{"compound": "BaSrC4", "space_group": "Cm", "system": "1 + 1 superlattice", "method": "rSCAN", "theoretical band gap [eV]": 2.52}
{"compound": "Cu2InAlS2Se2", "space_group": "P1", "method": "CAM-B3LYP", "theoretical band gap [eV]": 4.40}
{"compound": "VRu3", "space_group": "Pm-3m", "method": "DFT-HSE06", "energy of formation [eV/atom]": -0.10}
{"compound": "CsKAu2Cl8", "space_group": "C2", "system": "m/n superlattice, m = 1, n = 1", "method": "PET-OMAD-S+D3(BJ) (machine-learned potential)", "shear modulus (Hill average) [GPa]": 5.23, "Young's modulus (Hill average) [GPa]": 14.03, "highest zone-centre vibration of the computed cell [cm⁻¹]": 358.8, "Poisson's ratio (Hill average)": 0.341, "longitudinal speed of sound in a polycrystal [km/s]": 2.228, "transverse speed of sound in a polycrystal [km/s]": 1.094}